Calculated properties

Q: What does HSE06@PBE give for a sheet of In6Te3Se2S (remark: doubtful)?
A: The electron affinity is 3.97 eV.

Q: What does GGA-PBEsol give for the (001) surface plane of wolframite-type WMnO4 (10.0 Å film)?
A: The electron affinity is 4.45 eV.

Task: estimate the GGA-PBE result for a (110) film of InP (about 8 Å thick).
Answer: electron affinity 3.98 eV

Task: estimate the HSE06@PBE result for the (11-20) surface plane of hexagonal LiO [P6_3/mmc, hexagonal] (7.9 Å film).
Answer: electron affinity 1.90 eV